DFT results

compound; space group; case; theory; result; experiment
triclinic CuSeO4; P-1, no. 2; at a temperature of 300 K; r2SCAN meta-GGA; "lattice thermal conductivity 3.9 W m⁻¹ K⁻¹; kL (no isotope scattering) 3.9 W m⁻¹ K⁻¹; lattice thermal conductivity of a polycrystal with 100 nm grains 3.1 W m⁻¹ K⁻¹; lattice thermal diffusivity 1.8 mm²/s; anharmonic linewidth/frequency (heat-capacity-weighted, %) 2.5"; -
monoclinic CaH2P4O12; P21/c, no. 14; at a temperature of 300 K; r2SCAN meta-GGA; "lattice thermal conductivity 2.5 W m⁻¹ K⁻¹; kL (no isotope scattering) 2.5 W m⁻¹ K⁻¹; lattice thermal conductivity of a polycrystal with 100 nm grains 2.1 W m⁻¹ K⁻¹; lattice thermal diffusivity 1.4 mm²/s; anharmonic linewidth/frequency (heat-capacity-weighted, %) 2.3"; -
monoclinic Ba2Sc2(B2O5)(BO3)2; C2/c, no. 15; at a temperature of 300 K; r2SCAN meta-GGA; "lattice thermal conductivity κL in the a direction 1.9 W m⁻¹ K⁻¹; κ_lat (b axis) 1.6 W m⁻¹ K⁻¹; c-axis phonon thermal conductivity kph 1.7 W m⁻¹ K⁻¹"; -
rhombohedral MgCN2; R-3m, no. 166; at a temperature of 600 K; r2SCAN meta-GGA; "lattice thermal conductivity κL in the a direction 12 W m⁻¹ K⁻¹; κ_lat (b axis) 12 W m⁻¹ K⁻¹; c-axis phonon thermal conductivity kph 14 W m⁻¹ K⁻¹"; -
rhombohedral Sc2(CN2)3; R-3c, no. 167; at a temperature of 300 K; r2SCAN meta-GGA; "lattice thermal conductivity 8.6 W m⁻¹ K⁻¹; kL (no isotope scattering) 8.6 W m⁻¹ K⁻¹; lattice thermal conductivity of a polycrystal with 100 nm grains 5.8 W m⁻¹ K⁻¹; lattice thermal diffusivity 4.4 mm²/s; anharmonic linewidth/frequency (heat-capacity-weighted, %) 1.4"; -
tetragonal C8H4CuN4NiS4; P42/mmc, no. 131; at a temperature of 300 K; r2SCAN+rVV10; c-axis phonon thermal conductivity kph 1.2 W m⁻¹ K⁻¹; -
K2CN2; C2/m; at 300 K; r2SCAN meta-GGA; "lattice thermal conductivity κL in the a direction 3.4 W m⁻¹ K⁻¹; κ_lat (b axis) 3.0 W m⁻¹ K⁻¹; c-axis phonon thermal conductivity kph 3.6 W m⁻¹ K⁻¹"; -
monoclinic CdP2O6; C2/c, no. 15; at a temperature of 300 K; r2SCAN meta-GGA; "lattice thermal conductivity κL in the a direction 0.95 W m⁻¹ K⁻¹; c-axis phonon thermal conductivity kph 0.99 W m⁻¹ K⁻¹"; -
double perovskite Sr2AlTaO6; Fm-3m; at 600 K; r2SCAN meta-GGA; "lattice thermal conductivity 4.4 W m⁻¹ K⁻¹; kL (no isotope scattering) 4.4 W m⁻¹ K⁻¹; lattice thermal conductivity of a polycrystal with 100 nm grains 4.1 W m⁻¹ K⁻¹; lattice thermal diffusivity 1.3 mm²/s; anharmonic linewidth/frequency (heat-capacity-weighted, %) 4.7; cubic anharmonic force as a percentage of the harmonic force at classical thermal displacements 17"; -
rhombohedral Fe2SiO4; R-3, no. 148; at a temperature of 300 K; r2SCAN+U; "lattice thermal conductivity κL in the a direction 9.5 W m⁻¹ K⁻¹; κ_lat (b axis) 9.5 W m⁻¹ K⁻¹; c-axis phonon thermal conductivity kph 9.8 W m⁻¹ K⁻¹"; Fe2SiO4 (fayalite, Pnma): thermal conductivity = 3.5 W/(m K) (298 K, average of literature measurements, mostly 20-35 C), thermal conductivity = 3 W/(m K) (293 K)
K3Co2F7; C2; at 300 K; r2SCAN+U; "lattice thermal conductivity κL in the a direction 1.4 W m⁻¹ K⁻¹; κ_lat (b axis) 2.4 W m⁻¹ K⁻¹; c-axis phonon thermal conductivity kph 2.4 W m⁻¹ K⁻¹"; -
BaP2O6; P21/c; at 300 K; r2SCAN meta-GGA; "lattice thermal conductivity 1.4 W m⁻¹ K⁻¹; kL (no isotope scattering) 1.4 W m⁻¹ K⁻¹; lattice thermal conductivity of a polycrystal with 100 nm grains 1.2 W m⁻¹ K⁻¹; lattice thermal diffusivity 0.71 mm²/s; anharmonic linewidth/frequency (heat-capacity-weighted, %) 2.3"; -